Simulation summary

SrGaAlS4 (P4/nbm) by DFT (r2SCAN) → volume per atom 23.8 Å³ per atom